Simulation summary

Crystal & Space group & Case & Method & Remark & Result \\
\hline
dried amorphous SiO2, with strained, exposed Si and 1.4 free OH per nm² & - & C atom (in C3H8N; bonded to 2 H, N and C; one of 2 alike) of reacted Hf(NEtMe)4 (split into C6H16HfN2 (on O and Si) and 2 × C3H8N (on Si)), coverage 0.69 per nm² & HSE06 ΔSCF on r2SCAN+rVV10 geometries & not checked against measurements; one small patch, and a learned potential made the glass; the surface is metastable, as it has a lower form; other products may be lower & C 1s core-level shift with respect to C bound to 2 H, N and C in gaseous TEMAH 0.32 eV \\
pristine Mo(110) & - & C atom (bonded to 3 H and Si, and to Mo of the surface; one of 2 alike) of intact adsorbed SiMe3(NHSiMe3), coverage 0.89 × 10¹⁴ cm⁻² & PBEsol ΔSCF on r2SCAN+rVV10 geometries & not checked against measurements & core-level C 1s binding-energy shift (relative to C bonded to 3 H and Si in gaseous SiMe3(NHSiMe3), after adding the adsorbate-free surface's work function) -0.88 eV \\
pristine Ru(0001) & - & C atom (bonded to 3 H and S) of intact adsorbed MeSH, coverage 0.99 × 10¹⁴ cm⁻² & r2SCAN ΔSCF on r2SCAN+rVV10 geometries & not checked against measurements; at best metastable, as a reacted form is lower & core-level C 1s binding-energy shift (relative to C bonded to 3 H and S in gaseous MeSH, after adding the adsorbate-free surface's work function) -1.59 eV; initial-state part of the C 1s shift (relative to C bonded to 3 H and S in gaseous MeSH, after adding the adsorbate-free surface's work function) 1.41 eV; final-state (screening) part of the C 1s shift (relative to C bonded to 3 H and S in gaseous MeSH, after adding the adsorbate-free surface's work function) -3.00 eV \\
clean InP(110) & - & C atom (bonded to 3 H and C; one of 2 alike) of intact adsorbed acetylacetone (enol), coverage 0.68 × 10¹⁴ cm⁻² & r2SCAN ΔSCF on r2SCAN+rVV10 geometries & not checked against measurements & C 1s BE shift from Hacac vapor (reference atom: C bonded to 3 H and C, heavy-neighbor distance 1.50 Å) -0.43 eV; initial-state part of the C 1s shift (relative to C bonded to 3 H and C in gaseous Hacac, 1.50 Å from its heavy neighbour) 1.05 eV; final-state (screening) part of the C 1s shift (relative to C bonded to 3 H and C in gaseous Hacac, 1.50 Å from its heavy neighbour) -1.48 eV \\
amorphous Al2O3 with 7.2 OH per nm² & - & C atom (bonded to 3 H and Al; one of 2 alike) of intact adsorbed AlMe2(OiPr), coverage 0.90 per nm² & PBEsol ΔSCF on r2SCAN+rVV10 geometries & not checked against measurements; one small patch, and a learned potential made the glass; the surface is metastable, as it has a lower form; a bond of the surface opens & C 1s core-level shift (CLS) referenced to C coordinated by 3 H and Al in the free Al(CH3)2(OiPr) molecule -1.46 eV \\
pristine (001) facet of C54-type TiSi2 & - & C atom (in C6H7; bonded to 3 H and C) of reacted Pt(MeCp)Me3 (split into C3H9Pt (on Si and Ti) and C6H7 (on Ti)), coverage 0.64 × 10¹⁴ cm⁻² & r2SCAN ΔSCF on r2SCAN+rVV10 geometries & not checked against measurements; the thin slab distorts; the surface is metastable, as it has a lower form; other products may be lower & core-level C 1s binding-energy shift (relative to C bonded to 3 H and C in gaseous Pt(MeCp)Me3, after adding the adsorbate-free surface's work function) -1.77 eV; initial-state part of the C 1s shift (relative to C bonded to 3 H and C in gaseous Pt(MeCp)Me3, after adding the adsorbate-free surface's work function) 0.19 eV; final-state (screening) part of the C 1s shift (relative to C bonded to 3 H and C in gaseous Pt(MeCp)Me3, after adding the adsorbate-free surface's work function) -1.96 eV \\
pristine Ir(111) & - & C atom (in CH3; bonded to 3 H, and to Ir of the surface; one of 2 alike) of reacted InMe3 (split into CH3In (on Ir) and 2 × CH3 (on Ir)), coverage 0.98 × 10¹⁴ cm⁻² & PBEsol ΔSCF on r2SCAN+rVV10 geometries & not checked against measurements; other products may be lower & C 1s core-level shift relative to C bonded to 3 H and In in gas-phase InMe3, with the work function of the adsorbate-free surface added -0.98 eV \\
pristine (-111) facet of m-HfO2 & - & C atom (in C9H17HfN2; bonded to H, 2 C and Hf; one of 5 alike) of the adsorbed product of the step HfCp(NMe2)3 → Hf(C5H5)(NMe2)2* + NMe2*, coverage 0.76 × 10¹⁴ cm⁻² & PBEsol ΔSCF on r2SCAN+rVV10 geometries & not checked against measurements; the product may have lower forms & C 1s binding energy shift relative to C bonded to H, 2 C and Hf in gas-phase HfCp(NMe2)3 0.07 eV \\
p(2×2) asymmetric-dimer reconstruction of clean Si(100) & - & C atom (bonded to H and 2 C, and to Si of the surface; one of 2 alike) of intact adsorbed thiophene, coverage 0.85 × 10¹⁴ cm⁻² & HSE06 ΔSCF on r2SCAN+rVV10 geometries & not checked against measurements & core-level C 1s binding-energy shift (relative to C bonded to H and 2 C in gaseous thiophene) -1.24 eV \\
bare Rh(111) & - & C atom (in CO; bonded to O, and to 3 Rh of the surface; one of 2 alike) of reacted dicobalt hexacarbonyl tert-butylacetylene (split into C10H10Co2O4 (on Rh) and 2 × CO (on Rh)), coverage 1.01 per nm² & PBEsol ΔSCF on r2SCAN+rVV10 geometries & not checked against measurements; other products may be lower & core-level C 1s binding-energy shift (relative to C bonded to O and Co in gaseous CCTBA, after adding the adsorbate-free surface's work function) -2.48 eV \\
clean TiN(100) & - & C atom (in C5H2F5O2; bonded to 2 C and O; one of 2 alike) of reacted hexafluoroacetylacetone (enol) (split into C5H2F5O2 (on Ti) and F (on Ti)), coverage 0.86 × 10¹⁴ cm⁻² & PBEsol ΔSCF on r2SCAN+rVV10 geometries & not checked against measurements; other products may be lower & core-level C 1s binding-energy shift (relative to C bonded to O and 2 C in gaseous Hhfac, 1.31, 1.36 and 1.52 Å from its heavy neighbours, after adding the adsorbate-free surface's work function) -4.39 eV \\
bare (010) surface of NiSi (space group Pnma, b < a and b < c) & - & C atom (bonded to H and 2 C, and to Ni of the surface; one of 2 alike) of intact adsorbed MgCp2, coverage 0.89 × 10¹⁴ cm⁻² & PBEsol ΔSCF on r2SCAN+rVV10 geometries & not checked against measurements; the thin slab distorts; the surface is metastable, as it has a lower form; partly dissociated, with a bond stretched by over 18%; at best metastable, as a reacted form is lower & core-level C 1s binding-energy shift (relative to C bonded to H, 2 C and Mg in gaseous MgCp2, after adding the adsorbate-free surface's work function) -1.05 eV \\
4H-SiC & P63mc & N on C's site, 4H polytype, charge +1, on the C site with 4 Si at 1.88 to 1.90 Å, atom: C with 4 Si at 1.86 to 1.91 Å, 3.1 Å from the defect & PBEsol ΔSCF on r2SCAN geometries & such values missed their lab check & C 1s XPS chemical shift vs. the equivalent site in the defect-free crystal 0.49 eV; C 1s XPS chemical shift vs. the mean of all carbon sites in the defect-free crystal 0.52 eV \\
clean Si0.5Ge0.5(100)-p(2×2) with buckled dimers & - & C atom (in C4H10Al; bonded to 3 H and C; one of 2 alike) of reacted AlEt3 (split into C4H10Al (on Ge) and C2H5 (on Si)), coverage 0.82 × 10¹⁴ cm⁻² & PBEsol ΔSCF on r2SCAN+rVV10 geometries & not checked against measurements; one random arrangement of the alloy; other products may be lower & C 1s CLS (zero at C attached to 3 H and C in gas-phase AlEt3) -1.03 eV \\
beta-Ga2O3 & C2/m & C on O's site next to C on O's site, charge +2, on the O site with 3 Ga at 1.84 to 1.94 Å, atom: C with 1 C at 1.25 Å and 1 Ga at 2.01 Å, part of the defect & r2SCAN ΔSCF & such values missed their lab check; less sure, as charge may have moved towards the hole & C 1s binding energy minus that of interstitial carbon in charge state +4 -6.94 eV; core-hole screening contribution to the C 1s binding-energy shift with respect to the carbon interstitial with charge +4 -0.90 eV \\
bare amorphous InGaZnO4 & - & C atom (bonded to 3 H and Zn, and to Zn of the surface) of intact adsorbed ZnMe2, coverage 0.86 per nm² & r2SCAN ΔSCF on r2SCAN+rVV10 geometries & not checked against measurements; one small patch, and a learned potential made the glass; at best metastable, as a reacted form is lower & core-level C 1s binding-energy shift (relative to C bonded to 3 H and Zn in gaseous ZnMe2) 0.68 eV; initial-state part of the C 1s shift (relative to C bonded to 3 H and Zn in gaseous ZnMe2) 2.22 eV; final-state (screening) part of the C 1s shift (relative to C bonded to 3 H and Zn in gaseous ZnMe2) -1.54 eV \\